- tetragonal Ba2IBr3 (P-4m2, no. 115): LAK (remark: doubtful: it includes the strain energy of another functional's geometry) formation energy referenced to the Fm-3m phases of BaI2 and BaBr2 21.42 meV atom⁻¹